B2GP-PLYP-D3(BJ)//ωB97X-D3(BJ) predicts that the OF⁺ + H + 2e⁻ channel in electron ionization of gaseous HOF (remark: not checked against measurements) has a thermodynamic threshold energy at 0 K of 16.77 eV. ωB97M-V//ωB97X-D3(BJ) predicts that the gas-phase dissociative electron attachment e⁻ + TaCl5(PMe3) → TaCl4(PMe3) + Cl⁻ (remark: not checked against measurements) has a thermodynamic threshold energy at 0 K of 0.01 eV. r2SCAN-D4//ωB97X-D3(BJ) predicts that the gas-phase dissociative ionization e⁻ + TiCl3Br → TiCl2Br + Cl⁺ + 2 e⁻ (remark: not checked against measurements) has a thermodynamic threshold energy at 0 K of 17.19 eV. PBE0-D3(BJ)//ωB97X-D3(BJ) predicts that the AlCl + O⁺ + 2e⁻ channel in the electron ionization of gas-phase AlOCl (remark: not checked against measurements) has a thermodynamic threshold energy at 0 K of 17.98 eV.